Computed values

Within PET-OMat-S+D3(BJ) (machine-learned potential), Ga₄AlAsSb₄ (space group Cm) is found to have a lowest ω_opt(Γ) (< 0 if imaginary) of 47.79 cm^-1. Ba2AgSi (space group R3m) was studied in GGA-PBEsol, where its lowest ω_opt(Γ) (< 0 if imaginary) equals 61.02 cm^-1. ScAuSnS2Se (space group Cmcm) was studied in GGA-PBEsol, where its lowest ω_opt(Γ) (< 0 if imaginary) equals -28.73 cm^-1. CoNi₂ (space group Immm) was studied in MACE-MPA-0 (machine-learned potential), where its lowest ω_opt(Γ) (< 0 if imaginary) equals 169.8 cm^-1. Within PET-OMat-S (machine-learned potential), CsHg2GaTe4 (space group I222) is found to have a lowest ω_opt(Γ) (< 0 if imaginary) of 15.77 cm^-1. Within GGA-PBEsol, ordered Cd₀.₂Zn₀.₈Te (space group Cm) is found to have a lowest ω_opt(Γ) (< 0 if imaginary) of 36.96 cm^-1. Within GGA-PBEsol, TiNbO4 (space group Pmma) (remark: doubtful) is found to have a lowest ω_opt(Γ) (< 0 if imaginary) of 26.88 cm^-1. V₂Mn₃Al (space group P4/mmm) was studied in GGA-PBEsol, where its lowest ω_opt(Γ) (< 0 if imaginary) equals 131.4 cm^-1. CaSc4Ni5 (space group P4/mmm) was studied in GGA-PBEsol, where its lowest ω_opt(Γ) (< 0 if imaginary) equals 52.62 cm^-1. Sc₂RuPd (space group P4/mmm) was studied in PET-MAD-S 1.6 (machine-learned potential), where its lowest ω_opt(Γ) (< 0 if imaginary) equals 123.7 cm^-1. Within GGA-PBEsol, Ta₃W₂Mo₃ (space group Immm) is found to have a lowest ω_opt(Γ) (< 0 if imaginary) of 92.94 cm^-1. TaWCo₄ (space group P-3m1) was studied in SevenNet-l3i5 (machine-learned potential), where its lowest ω_opt(Γ) (< 0 if imaginary) equals 46.35 cm^-1. Hf₃Ir₂CuAl₃ (space group P-62m) was studied in PET-OMat-S (machine-learned potential), where its lowest ω_opt(Γ) (< 0 if imaginary) equals 89.02 cm^-1. La₂GaTe (space group Cmcm) was studied in GGA-PBEsol, where its lowest ω_opt(Γ) (< 0 if imaginary) equals 34.10 cm^-1. Within MACE-MPA-0 (machine-learned potential), Sr5Mg4Zn (space group P4/mmm) is found to have a lowest ω_opt(Γ) (< 0 if imaginary) of 40.96 cm^-1. Within GGA-PBEsol, ordered GaP₀.₄Sb₀.₆ (space group R3m) is found to have a lowest ω_opt(Γ) (< 0 if imaginary) of 35.09 cm^-1.